We ran HSE06 ΔSCF on r²SCAN+rVV10 geometries on a Cl atom (in Cl3Si; bonded to Si, and to Hf of the surface; one of 2 alike) of reacted SiCl4 (split into Cl3Si (on Hf and O) and Cl (with no bond to the surface)) on hydroxylated monoclinic HfO2(-111) slab carrying 2.3 terminal OH groups, 2.3 bridging OH groups and 2.3 H2O molecules per square nanometer of surface (θ = 0.76 nm⁻²) (remark: its lab check passed, but had no case like this; other products may be lower) and found that its E_B(Cl 2p3/2) (adsorbate-free surface E_vac = 0, calibrated to one experimental line) is 204.12 eV.
We ran PBEsol ΔSCF on r²SCAN+rVV10 geometries on a Cl atom (in Cl3Ti; bonded to Ti, and to Zr of the surface) of the adsorbed product of the step TiCl3* → TiCl2* + Cl* (earlier: TiCl4 dissociates at its bond to Cl) on bare m-ZrO2(-111) surface (θ = 0.75 nm⁻²) (remark: its lab check passed, but had no case like this; the product may have lower forms) and found that its E_B(Cl 2p3/2) (adsorbate-free surface E_vac = 0, calibrated to one experimental line) is 204.34 eV.
When a Cl atom (in Cl2Ga; bonded to Ga, and to Ta of the surface; one of 2 alike) of reacted GaCl3 (split into Cl2Ga (on Ta) and Cl (on Ta)) on bare, distorted (100) surface of cubic TaN (θ = 0.65 nm⁻²) is calculated with PBEsol ΔSCF on r²SCAN+rVV10 geometries (remark: its lab check passed, but had no case like this; the thin slab distorts; the surface is metastable, as it has a lower form; the slab is probably too thin, so it may be 0.4 eV off; other products may be lower), the Cl 2p3/2 binding energy (referenced to the Fermi level, calibrated to one measured line) is 199.00 eV.
When a Cl atom (bonded to Ir of the surface) of reacted MoCl5 (split into Cl4Mo (on Ir and O) and Cl (on Ir)) on Ir(111)-(2×2)-O (θ = 1/4, fcc sites) (θ = 0.98 nm⁻²) is calculated with PBEsol ΔSCF on r²SCAN+rVV10 geometries (remark: its lab check passed, but had no case like this; other products may be lower), the Cl 2p3/2 binding energy (referenced to the Fermi level, calibrated to one measured line) is 197.00 eV.
We ran PBEsol ΔSCF on r²SCAN+rVV10 geometries on a Cl atom (bonded to 3 Ru of the surface) of the adsorbed product of the step SiCl4 → SiCl3* + Cl* on clean Ru(0001) (θ = 0.99 nm⁻²) (remark: its lab check passed, but had no case like this; the product may have lower forms) and found that its Cl 2p3/2 binding energy (referenced to the Fermi level, calibrated to one measured line) is 198.98 eV.
When a Cl atom (bonded to Si; accepting 2 H bonds from O; one of 2 alike) of intact adsorbed SiCl4 on AlN(0001) slab with a mixed top termination of 75% Al–OH and 25% Al–H2O (θ = 1.00 nm⁻²) is calculated with PBEsol ΔSCF on r²SCAN+rVV10 geometries (remark: its lab check passed, but had no case like this; the slab has an unscreened polarization field; the surface is metastable, as it has a lower form; partly dissociated, with a bond stretched by over 18%; the slab's own field lowers the top's lines by roughly 0.55 eV against the substrate's; a bond of the surface opens), the E_B(Cl 2p3/2) (adsorbate-free surface E_vac = 0, calibrated to one experimental line) is 203.38 eV.
When a Cl atom (in BClHO; bonded to B; accepting an H bond from O) of the adsorbed product of the step O-BCl2* + H2O → O-BCl(OH)* + HCl (earlier: BCl3 binds at O-H and loses Cl as HCl) on amorphous InGaZnO4 with 6.9 OH per nm² (coverage 0.86 per nm²) is calculated with PBEsol ΔSCF on r²SCAN+rVV10 geometries (remark: its lab check passed, but had no case like this; one small patch, and a learned potential made the glass; the surface is metastable, as it has a lower form; the product may have lower forms), the E_B(Cl 2p3/2) (adsorbate-free surface E_vac = 0, calibrated to one experimental line) is 204.26 eV.
We ran HSE06 ΔSCF on r²SCAN+rVV10 geometries on a Cl atom (bonded to Zn of the surface; accepting 2 H bonds from O) of reacted SiMe3Cl (split into C3H10OSi (with OH from the slab, with no bond to the surface) and Cl (on Zn)) on ZnO(10-10) (wurtzite), hydroxylated, with 3.0 terminal OH/nm², 3.0 bridging OH/nm² and 3.0 H2O/nm² (θ = 0.75 nm⁻²) (remark: its lab check passed, but had no case like this; other products may be lower) and found that its E_B(Cl 2p3/2) (adsorbate-free surface E_vac = 0, calibrated to one experimental line) is 203.45 eV.
We ran r²SCAN ΔSCF on r²SCAN+rVV10 geometries on a Cl atom (in Cl4Hf; bonded to Hf; Cl-Hf 2.37 Å) of reacted HfCl4 (turned into Cl4H2HfS (with H2S from the slab, on S and Zn)) on zinc-blende ZnS(110) with mixed molecular and dissociated H2S, one per top Zn, one third as SH and H (θ = 0.82 nm⁻²) (remark: its lab check passed, but had no case like this; the surface is metastable, as it has a lower form; other products may be lower) and found that its E_B(Cl 2p3/2) (adsorbate-free surface E_vac = 0, calibrated to one experimental line) is 203.87 eV.
We ran r²SCAN ΔSCF on r²SCAN+rVV10 geometries on a Cl atom (bonded to Al of the surface; accepting 2 H bonds from O) of reacted SiH2Cl2 (split into ClH2Si (on O) and Cl (on Al)) on OH-terminated α-Al2O3(1-102) with terminal and bridging OH densities of 4.1 and 4.1 nm⁻², respectively (θ = 0.82 nm⁻²) (remark: its lab check passed, but had no case like this; other products may be lower) and found that its E_B(Cl 2p3/2) (adsorbate-free surface E_vac = 0, calibrated to one experimental line) is 203.90 eV.
We ran r²SCAN ΔSCF on r²SCAN+rVV10 geometries on a Cl atom (bonded to Al; one of 3 alike) of intact adsorbed AlCl3 on α-cristobalite SiO2(101) with 4.9 Si-H per nm² (coverage 0.61 per nm²) (remark: its lab check passed, but had no case like this) and found that its E_B(Cl 2p3/2) (adsorbate-free surface E_vac = 0, calibrated to one experimental line) is 204.41 eV.
When a Cl atom (bonded to 3 W of the surface; one of 4 alike) of reacted SnCl4 (split into Sn (on W) and 4 × Cl (on W)) on clean W(110) (θ = 0.88 nm⁻²) is calculated with PBEsol ΔSCF on r²SCAN+rVV10 geometries (remark: its lab check passed, but had no case like this; other products may be lower), the Cl 2p3/2 binding energy (referenced to the Fermi level, calibrated to one measured line) is 199.64 eV.
When a Cl atom (bonded to 3 Ta of the surface; one of 2 alike) of reacted SiHCl3 (split into ClSi (on Ta), H (on Ta) and 2 × Cl (on Ta)) on clean Ta(110) (θ = 0.81 nm⁻²) is calculated with r²SCAN ΔSCF on r²SCAN+rVV10 geometries (remark: its lab check passed, but had no case like this; other products may be lower), the Cl 2p3/2 binding energy (referenced to the Fermi level, calibrated to one measured line) is 199.63 eV.
When a Cl atom (in Cl4H3N2Si2; bonded to Si; one of 4 alike) of the adsorbed product of the step N-Si(SiCl3)Cl2* + N2H4 → N-Si(SiCl3)Cl(NHNH2)* + HCl (earlier: Si2Cl6 binds at N-H and loses Cl as HCl; SiCl3 = trichlorosilyl) on Si3N4(0001) (β phase, NH2: 6.0 nm⁻², NH: 6.0 nm⁻²) (θ = 0.67 nm⁻²) is calculated with r²SCAN ΔSCF on r²SCAN+rVV10 geometries (remark: its lab check passed, but had no case like this; the product may have lower forms), the E_B(Cl 2p3/2) (adsorbate-free surface E_vac = 0, calibrated to one experimental line) is 204.64 eV.
When a Cl atom (bonded to Si; one of 5 alike) of intact adsorbed Si2Cl6 on bare anatase-phase TiO2 (101) substrate (θ = 0.86 nm⁻²) is calculated with PBEsol ΔSCF on r²SCAN+rVV10 geometries (remark: its lab check passed, but had no case like this; at best metastable, as a reacted form is lower), the E_B(Cl 2p3/2) (adsorbate-free surface E_vac = 0, calibrated to one experimental line) is 205.77 eV.